AlSiCN (P3m1) | hybrid DFT (HSE06) | formation enthalpy -0.9 eV per atom
In2C3Te3 (P3m1) | r²SCAN+rVV10 | formation enthalpy -0.2 eV per atom
NdCrSe3 (Pnma) | DFT (r2SCAN) | formation enthalpy -1.5 eV per atom
Hf2Mo2C3 (C2/m) | DFT (r2SCAN) | formation enthalpy -0.6 eV per atom
SrSiO3 (P-1) | DFT (r2SCAN) | formation enthalpy -3.3 eV per atom; vs lab value: SrSiO3 (C2/c): formation enthalpy -1633.9 kJ/mol (298 K)
Nb7HTe2 (Imm2) | r²SCAN+rVV10 | formation enthalpy -0.2 eV per atom
Co3PtBe4 (P4/mmm) | DFT (r2SCAN) | formation enthalpy -0.3 eV per atom
Cu2BeO2 (I4_1/acd) | DFT (r2SCAN) | formation enthalpy -1.3 eV per atom